Computed values

With hybrid DFT (HSE06), we obtain for near-interface O vacancy in GeO₂/Ge(001) (5.1 Å into the amorphous GeO2 from interface 2, total charge 0, reaction: Ge-Ge + a free H atom → Ge• + H-Ge, or a bridge of H) (remark: one path at one site in one model; not checked against measurements) an energy of the transition state relative to the neutral site alone and a free H atom of 0.04 eV and a final-state energy relative to the neutral site and a free H atom of -2.23 eV.

With RPBE, we obtain for V_O near the SiO₂/polar-face 4H-SiC interface (model 4) (3.3 Å into the amorphous SiO2 from interface 1, the Si face, (0001), of 4H-SiC against SiO2, total charge 0, reaction: Si-Si + a free H atom → Si• + H-Si, or a bridge of H) (remark: one path at one site in one model; may include a change elsewhere in the stack; a doubtful saddle; no saddle lies above both ends; not checked against measurements) an energy of the transition state relative to the neutral site alone and a free H atom of 0.14 eV.